Hf2VCN2 (space group I4mm) by PBEsol (remark: not the ground state) → resistivity times mean free path, ρλ (mean over directions) 9.175 10⁻¹⁶ Ω m², resistivity times mean free path, ρλ (in the basal plane) 7.143 10⁻¹⁶ Ω m², resistivity times mean free path, ρλ (along c) 21.27 10⁻¹⁶ Ω m²
RuNi (space group P4/mmm), using the NiFe cell parameters by PBE → resistivity times mean free path, ρλ (mean over directions) 4.199 10⁻¹⁶ Ω m², resistivity times mean free path, ρλ (in the basal plane) 4.160 10⁻¹⁶ Ω m², resistivity times mean free path, ρλ (along c) 4.278 10⁻¹⁶ Ω m²
TiMo3 (space group R-3m) by PBEsol → resistivity times mean free path, ρλ (mean over directions) 6.606 10⁻¹⁶ Ω m², resistivity times mean free path, ρλ (in the basal plane) 7.753 10⁻¹⁶ Ω m², resistivity times mean free path, ρλ (along c) 5.098 10⁻¹⁶ Ω m², Poisson's ratio (Hill average) 0.341, longitudinal speed of sound in a polycrystal 6.175 km/s, transverse speed of sound in a polycrystal 3.034 km/s
TaRuCu2 (space group P4/mmm) by PBE → resistivity times mean free path, ρλ (mean over directions) 11.14 10⁻¹⁶ Ω m², resistivity times mean free path, ρλ (in the basal plane) 9.191 10⁻¹⁶ Ω m², resistivity times mean free path, ρλ (along c) 19.34 10⁻¹⁶ Ω m², Poisson's ratio (Hill average) 0.355, longitudinal speed of sound in a polycrystal 4.849 km/s, transverse speed of sound in a polycrystal 2.298 km/s
NiCoZrSi2 (space group I-4m2) by PBEsol → resistivity times mean free path, ρλ (mean over directions) 10.26 10⁻¹⁶ Ω m², resistivity times mean free path, ρλ (in the basal plane) 12.29 10⁻¹⁶ Ω m², resistivity times mean free path, ρλ (along c) 7.715 10⁻¹⁶ Ω m²
CaCo2P2 (space group I4/mmm) by PBE → resistivity times mean free path, ρλ (mean over directions) 13.46 10⁻¹⁶ Ω m², resistivity times mean free path, ρλ (in the basal plane) 14.61 10⁻¹⁶ Ω m², resistivity times mean free path, ρλ (along c) 11.62 10⁻¹⁶ Ω m²
TiVC (space group R3m) by PBE → resistivity times mean free path, ρλ (mean over directions) 9.144 10⁻¹⁶ Ω m², resistivity times mean free path, ρλ (in the basal plane) 9.942 10⁻¹⁶ Ω m², resistivity times mean free path, ρλ (along c) 7.880 10⁻¹⁶ Ω m², Poisson's ratio (Hill average) 0.380, longitudinal speed of sound in a polycrystal 6.714 km/s, transverse speed of sound in a polycrystal 2.956 km/s
Nb2CuRu (space group P4/mmm) by PBEsol → resistivity times mean free path, ρλ (mean over directions) 9.903 10⁻¹⁶ Ω m², resistivity times mean free path, ρλ (in the basal plane) 7.984 10⁻¹⁶ Ω m², resistivity times mean free path, ρλ (along c) 19.07 10⁻¹⁶ Ω m², Poisson's ratio (Hill average) 0.382, longitudinal speed of sound in a polycrystal 5.412 km/s, transverse speed of sound in a polycrystal 2.365 km/s
Li2Ag (space group P6/mmm) by PBEsol → resistivity times mean free path, ρλ (mean over directions) 10.13 10⁻¹⁶ Ω m², resistivity times mean free path, ρλ (in the basal plane) 10.73 10⁻¹⁶ Ω m², resistivity times mean free path, ρλ (along c) 9.110 10⁻¹⁶ Ω m², Poisson's ratio (Hill average) 0.323, longitudinal speed of sound in a polycrystal 3.647 km/s, transverse speed of sound in a polycrystal 1.864 km/s
MoP (space group P-6m2) by PBE → resistivity times mean free path, ρλ (mean over directions) 11.24 10⁻¹⁶ Ω m², resistivity times mean free path, ρλ (in the basal plane) 12.78 10⁻¹⁶ Ω m², resistivity times mean free path, ρλ (along c) 9.063 10⁻¹⁶ Ω m², Poisson's ratio (Hill average) 0.243, longitudinal speed of sound in a polycrystal 7.432 km/s, transverse speed of sound in a polycrystal 4.329 km/s
LaCo2As2 (space group I4/mmm), on the lattice of LaPd2As2 by PBE → resistivity times mean free path, ρλ (mean over directions) 17.00 10⁻¹⁶ Ω m², resistivity times mean free path, ρλ (in the basal plane) 19.42 10⁻¹⁶ Ω m², resistivity times mean free path, ρλ (along c) 13.61 10⁻¹⁶ Ω m²
Au4Mn (space group I4/m) by PBE → resistivity times mean free path, ρλ (mean over directions) 11.55 10⁻¹⁶ Ω m², resistivity times mean free path, ρλ (in the basal plane) 11.22 10⁻¹⁶ Ω m², resistivity times mean free path, ρλ (along c) 12.27 10⁻¹⁶ Ω m²
CoRu2 (space group P-3m1) by PBEsol → resistivity times mean free path, ρλ (mean over directions) 5.727 10⁻¹⁶ Ω m², resistivity times mean free path, ρλ (in the basal plane) 5.387 10⁻¹⁶ Ω m², resistivity times mean free path, ρλ (along c) 6.553 10⁻¹⁶ Ω m²
NiPd (space group P4/nmm) by PBE → resistivity times mean free path, ρλ (mean over directions) 7.263 10⁻¹⁶ Ω m², resistivity times mean free path, ρλ (in the basal plane) 6.416 10⁻¹⁶ Ω m², resistivity times mean free path, ρλ (along c) 9.867 10⁻¹⁶ Ω m²
AlCu2Co (space group R3m) by PBE → resistivity times mean free path, ρλ (mean over directions) 11.57 10⁻¹⁶ Ω m², resistivity times mean free path, ρλ (in the basal plane) 11.30 10⁻¹⁶ Ω m², resistivity times mean free path, ρλ (along c) 12.14 10⁻¹⁶ Ω m²
CoRh (space group R-3m) by PBEsol → resistivity times mean free path, ρλ (mean over directions) 4.103 10⁻¹⁶ Ω m², resistivity times mean free path, ρλ (in the basal plane) 3.956 10⁻¹⁶ Ω m², resistivity times mean free path, ρλ (along c) 4.434 10⁻¹⁶ Ω m²
AlAgPtNi (space group P4mm) by PBE → resistivity times mean free path, ρλ (mean over directions) 11.33 10⁻¹⁶ Ω m², resistivity times mean free path, ρλ (in the basal plane) 10.86 10⁻¹⁶ Ω m², resistivity times mean free path, ρλ (along c) 12.41 10⁻¹⁶ Ω m², Poisson's ratio (Hill average) 0.370
α-nickel(II) sulfide (space group P63/mmc), using the NiAs cell parameters by PBE → resistivity times mean free path, ρλ (mean over directions) 8.338 10⁻¹⁶ Ω m², resistivity times mean free path, ρλ (in the basal plane) 10.90 10⁻¹⁶ Ω m², resistivity times mean free path, ρλ (along c) 5.671 10⁻¹⁶ Ω m²
CoTiAl2 (space group R3m), on the lattice of CoCuAl2 by PBEsol → resistivity times mean free path, ρλ (mean over directions) 8.242 10⁻¹⁶ Ω m², resistivity times mean free path, ρλ (in the basal plane) 8.210 10⁻¹⁶ Ω m², resistivity times mean free path, ρλ (along c) 8.307 10⁻¹⁶ Ω m², spin polarisation near the Fermi level -3.60 %
Co2TaCu (space group P4/mmm) by PBE → resistivity times mean free path, ρλ (mean over directions) 15.97 10⁻¹⁶ Ω m², resistivity times mean free path, ρλ (in the basal plane) 13.55 10⁻¹⁶ Ω m², resistivity times mean free path, ρλ (along c) 24.86 10⁻¹⁶ Ω m²
Ru2NiCo (space group R-3m) by PBEsol → resistivity times mean free path, ρλ (mean over directions) 4.867 10⁻¹⁶ Ω m², resistivity times mean free path, ρλ (in the basal plane) 4.224 10⁻¹⁶ Ω m², resistivity times mean free path, ρλ (along c) 7.000 10⁻¹⁶ Ω m²
PtCo2Fe (space group P-6m2), using the FeCo2Ni cell parameters by PBEsol → resistivity times mean free path, ρλ (mean over directions) 5.449 10⁻¹⁶ Ω m², resistivity times mean free path, ρλ (in the basal plane) 5.011 10⁻¹⁶ Ω m², resistivity times mean free path, ρλ (along c) 6.605 10⁻¹⁶ Ω m²
Al2Nb (space group P6/mmm) by PBEsol → resistivity times mean free path, ρλ (mean over directions) 11.33 10⁻¹⁶ Ω m², resistivity times mean free path, ρλ (in the basal plane) 12.22 10⁻¹⁶ Ω m², resistivity times mean free path, ρλ (along c) 9.898 10⁻¹⁶ Ω m², Poisson's ratio (Hill average) 0.304, longitudinal speed of sound in a polycrystal 6.645 km/s, transverse speed of sound in a polycrystal 3.527 km/s
2H-vanadium disulfide (space group P63/mmc), using the TaS2 cell parameters by PBE+D3(BJ) → resistivity times mean free path, ρλ (mean over directions) 40.81 10⁻¹⁶ Ω m², resistivity times mean free path, ρλ (in the basal plane) 37.88 10⁻¹⁶ Ω m², resistivity times mean free path, ρλ (along c) 48.25 10⁻¹⁶ Ω m²